Q: What does DFT-LDA give for a sulfur atom occupying a selenium lattice site (S_Se) in trigonal InGa3Te3Se [P3m1] (site fraction 1/4) (remark: doubtful: it includes the strain energy of another functional's geometry)?
A: The ΔE_sub is -0.24 eV.

Task: estimate the r²SCAN result for a thin film exposing the (110) face of Ti3V (about 11 Å thick, with hafnium in place of the outermost titanium).
Answer: electron work function 3.10 eV

Q: What does HSE12 give for Zr substituting for Nb (site 2 of 2) in MnNb2S4Se2 [P3m1] (1 in 8) (remark: not the ground state)?
A: The net spin magnetisation per cell is 12.05 Bohr magnetons and the largest on-site spin moment is 3.950 Bohr magnetons.

Q: What does r²SCAN give for neutral antisite bismuth on the ytterbium sublattice (Bi_Yb) in tetragonal YbBi2O4Br [P4/mmm] (32-site supercell)?
A: The average outward breathing displacement of the defect's nearest neighbours is -0.109 angstrom and the largest host-atom relaxation distance is 0.109 angstrom.